Formula	Space group	Case	Method	Remark	Result
NH2/NH-terminated amorphous Si3N4 (4.3 NH2/nm², 4.3 NH/nm²)	-	reaction N-H* + Ru(cymene)(chd) → N-Ru(cymene)(chd·H)* (Ru(cymene)(chd) = (1,3-cyclohexadiene)(p-cymene)ruthenium) at a full inhibitor layer of acetic acid (bound by AcOH + NH2* → C2H3O2* + NH3; 4.3 per nm²), less one molecule per cell,, 1.16 nm² surface unit cell	r2SCAN+rVV10	not checked against measurements; a spectator ligand has slipped on or left its metal; its edge-sharing tetrahedra may be unusually reactive; one patch of a glass that a learned potential made; the slab has a lower form	ΔE_rxn (separated reactants → adsorbed products) 0.21 eV
O-substituted GaAs (F-43m, 1.56% O occupancy on the As site, 3.4×10²⁰ cm⁻³)	-	periodic dopants in charge state q = 0, undoped lattice parameters from r2SCAN, w/o SOC	r²SCAN	not checked against measurements	E_c(L) − E_CBM in the undoped host 0.410 eV
Al3Ni5	Cmmm	V_Ni–V_Al complex, with lattice parameters ordered a < b	r²SCAN	not checked against measurements; a lower path may exist	activation volume for migration along the a axis 3.0 Å3; harmonic transition state theory (hTST) attempt frequency for jumps along a 2.7 THz; absolute value of the saddle-point imaginary phonon frequency for diffusion along a 3.2 THz
gaseous TaF4(OSiMe3)⁻	-	doublet, anion of: tetrafluoro(trimethylsiloxo)tantalum	ωB97X-D3(BJ)	-	highest Hirshfeld-partitioned spin population at a single F center 0.04; Hirshfeld spin population on the trimethylsiloxo ligand 0.07
single Pt atom on free-standing graphene with a C monovacancy whose 3 edge atoms are substituted by N	-	-	HSE06+rVV10 on r2SCAN+rVV10 geometries	not checked against measurements; assumes that the spin changes freely	trans-sheet penetration energy barrier measured from the as-landed position 2.29 eV
diamond (C)	-	substitutional arsenic atom, charge +1, atom: C with 3 C at 1.52 Å and 1 As at 1.77 Å, 1.8 Å from the defect	HSE06 ΔSCF on r2SCAN geometries	such values missed their lab check	C 1s core-level binding energy shift from the defect-free crystal 0.74 eV
the reaction Ni(dmap)* + H* → Ni* + Hdmap* on Al/Ni-terminated NiAl(110)	-	Hdmap: 1-dimethylamino-2-propanol, dmap: 1-dimethylamino-2-propoxide	r2SCAN+rVV10//rev-vdW-DF2	this method puts whole depositions too far uphill	surface reaction energy ΔE, each adsorbate in its own cell 1.56 eV
polar orthorhombic (Pca21) Hf0.5Zr0.5O2 with Sb on 18.8% of the cation sites and compensating vacancies on 4.69% of the O sites	-	relaxed lattice parameters and positions (zero stress), one Hf13Zr13Sb6O61 SQS, no configurational averaging	r2SCAN+rVV10	not checked against measurements	mean electronic dielectric constant 5.17